Calculated properties

Within a mean-field microkinetic model on r2SCAN+rVV10//rev-vdW-DF2 (worse than guessing on published processes), thermal ALD of RuAl on Al-terminated RuAl(100) from Ru(EtCp)2, then AlH3(N(CH3)3) (doses: 10 Pa for 2 s then 100 Pa for 10 s, with 5 s purges) (remark: this model missed its lab check; depends on steps whose barriers are unknown; the model has no sink for the precursor's carbon, so any that stays limits growth; no growth of RuAl; that may be false, as this functional puts deposition too far uphill) is found to have a net growth per cycle of aluminum at a deposition temperature of 100 °C of 0.00 atoms/nm² and a net growth per cycle of ruthenium at a deposition temperature of 100 °C of 0.00 atoms/nm².
thermal ALD of Al3Ti on Al-terminated Al3Ti(110) from Ti(CH3)2Cp2, then Al(C2H5)3 (doses: 10 Pa for 2 s then 100 Pa for 10 s, with 5 s purges) was studied in a mean-field microkinetic model on optB88-vdW//rev-vdW-DF2 (worse than guessing on published processes) (remark: this model missed its lab check; the model has no sink for the precursor's carbon, so any that stays limits growth; saturation is unsure, as dense layers rebuild the surface; no growth of Al3Ti, with solid TiC favoured; that may be false, as this functional puts deposition too far uphill), where its net growth per cycle of aluminum at a deposition temperature of 100 °C equals 0.00 atoms/nm², its net growth per cycle of titanium at a deposition temperature of 100 °C equals 0.00 atoms/nm², its net growth per cycle of aluminum at a deposition temperature of 200 °C equals 0.00 atoms/nm², its net growth per cycle of titanium at a deposition temperature of 200 °C equals 0.00 atoms/nm², its net growth per cycle of aluminum at a deposition temperature of 400 °C equals 0.00 atoms/nm² and its net growth per cycle of titanium at a deposition temperature of 400 °C equals 0.00 atoms/nm².
thermal ALD, film: RhAl, starting surface: RhAl(110), mixed Al/Rh termination, pulse sequence: Rh(CH<sub>2</sub>CHCH<sub>2</sub>)(CO)<sub>2</sub>, AlI<sub>3</sub>, H<sub>2</sub> (doses: 10 Pa for 2 s then 100 Pa for 10 s then 100 Pa for 10 s, with 5 s purges) was studied in a mean-field microkinetic model on RPBE//rev-vdW-DF2 (worse than guessing on published processes) (remark: this model missed its lab check; the model has no sink for the precursor's carbon, so any that stays limits growth; self-limited growth, off the film's composition, with solid C favoured; not yet steady; may be a numerical spike), where its net growth per cycle of aluminum at a deposition temperature of 100 °C equals 0.014 atoms/nm² and its net growth per cycle of rhodium at a deposition temperature of 100 °C equals 0.20 atoms/nm².
thermal Al<sub>3</sub>Sc ALD on Al<sub>3</sub>Sc(111) with mixed Al/Sc termination (first precursor Sc(Me-amd)3, second precursor AlH(CH<sub>3</sub>)<sub>2</sub>) (doses: 10 Pa for 2 s then 100 Pa for 10 s, with 5 s purges, Me-amd: N,N'-dimethylacetamidinate) was studied in a mean-field microkinetic model on RPBE//rev-vdW-DF2 (worse than guessing on published processes) (remark: this model missed its lab check; the precursor already loosens a ligand as it lands; the model has no sink for the precursor's carbon, so any that stays limits growth; the cycles deposit an excess of the co-reactant's metal, with solid C favoured; the co-reactant alone keeps depositing its own metal), where its net growth per cycle of aluminum at a deposition temperature of 200 °C equals 11 atoms/nm², its net growth per cycle of scandium at a deposition temperature of 200 °C equals 0.00 atoms/nm², its net growth per cycle of aluminum at a deposition temperature of 300 °C equals 1000 atoms/nm², its net growth per cycle of scandium at a deposition temperature of 300 °C equals 0.00 atoms/nm², its net growth per cycle of aluminum at a deposition temperature of 400 °C equals 5100 atoms/nm² and its net growth per cycle of scandium at a deposition temperature of 400 °C equals 0.00 atoms/nm².
Within a mean-field microkinetic model on r2SCAN+rVV10//rev-vdW-DF2 (worse than guessing on published processes), thermal ALD of CoAl on Al/Co-terminated CoAl(110) from Co(acac)3, then Al(N(CH3)2)3, then H2 (doses: 10 Pa for 2 s then 100 Pa for 10 s then 100 Pa for 10 s, with 5 s purges, acac: acetylacetonate) (remark: this model missed its lab check; the model has no sink for the precursor's carbon, so any that stays limits growth; the slab's lower magnetic state isn't used; no growth of CoAl, with solid Al2O3 favoured; that may be false, as this functional puts deposition too far uphill) is found to have a net growth per cycle of aluminum at a deposition temperature of 100 °C of 0.00 atoms/nm² and a net growth per cycle of cobalt at a deposition temperature of 100 °C of 0.00 atoms/nm².
Within a mean-field microkinetic model on rev-vdW-DF2 (worse than guessing on published processes), thermal ALD of CuAl2 on Al-terminated θ-CuAl2(001) from [CuCl]3, then AlH(CH3)2 (doses: 10 Pa for 2 s then 100 Pa for 10 s, with 5 s purges) (remark: this model missed its lab check; growth from the precursor alone may be false; saturation is unsure, as dense layers rebuild the surface; unlimited, CVD-like growth from an endless supply of gas, off the film's composition, with solid C favoured; the amount may depend on the film's assumed reach; the co-reactant alone keeps depositing its own metal) is found to have a net growth per cycle of aluminum at a deposition temperature of 200 °C of 110000 atoms/nm², a net growth per cycle of copper at a deposition temperature of 200 °C of 80 atoms/nm², a net growth per cycle of aluminum at a deposition temperature of 300 °C of 2.5e+06 atoms/nm², a net growth per cycle of copper at a deposition temperature of 300 °C of 80 atoms/nm², a net growth per cycle of aluminum at a deposition temperature of 400 °C of 4.2e+06 atoms/nm² and a net growth per cycle of copper at a deposition temperature of 400 °C of 82 atoms/nm².
thermal ALD of TiAl on Al-terminated γ-TiAl(110) from Ti(N(CH3)2)3Cp, then AlH3(N(CH3)3) (doses: 10 Pa for 2 s then 100 Pa for 10 s, with 5 s purges) was studied in a mean-field microkinetic model on RPBE//rev-vdW-DF2 (worse than guessing on published processes) (remark: this model missed its lab check; the model has no sink for the precursor's carbon, so any that stays limits growth; some by-products' volatility is assumed; saturation is unsure, as dense layers rebuild the surface; no growth of TiAl, with solid TiH2 favoured; that may be false, as this functional puts deposition too far uphill; not yet steady), where its net growth per cycle of aluminum at a deposition temperature of 100 °C equals 0.0081 atoms/nm² and its net growth per cycle of titanium at a deposition temperature of 100 °C equals 0.00 atoms/nm².
Within a mean-field microkinetic model on RPBE//rev-vdW-DF2 (worse than guessing on published processes), thermal ALD of Al3Ta on Al-terminated Al3Ta(110) from Ta(CH3)3Cl2, then AlCl3, then H2 (doses: 10 Pa for 2 s then 100 Pa for 10 s then 100 Pa for 10 s, with 5 s purges) (remark: this model missed its lab check; growth from the precursor alone may be false; the model has no sink for the precursor's carbon, so any that stays limits growth; saturation is unsure, as dense layers rebuild the surface; no growth of Al3Ta; that may be false, as this functional puts deposition too far uphill) is found to have a net growth per cycle of aluminum at a deposition temperature of 100 °C of 0.00 atoms/nm², a net growth per cycle of tantalum at a deposition temperature of 100 °C of 0.00 atoms/nm², a net growth per cycle of aluminum at a deposition temperature of 400 °C of -0.33 atoms/nm² and a net growth per cycle of tantalum at a deposition temperature of 400 °C of -0.11 atoms/nm².
Within a mean-field microkinetic model on rev-vdW-DF2 (worse than guessing on published processes), thermal IrAl ALD (starting surface: Al/Ir-terminated IrAl(110), dose order: Ir(acac)3, AlI<sub>3</sub>, H<sub>2</sub>) (doses: 10 Pa for 2 s then 100 Pa for 10 s then 100 Pa for 10 s, with 5 s purges, acac: acetylacetonate) (remark: this model missed its lab check; the model has no sink for the precursor's carbon, so any that stays limits growth; no growth of IrAl; that may be false, as this functional puts deposition too far uphill) is found to have a net growth per cycle of aluminum at a deposition temperature of 400 °C of 0.027 atoms/nm² and a net growth per cycle of iridium at a deposition temperature of 400 °C of 0.027 atoms/nm².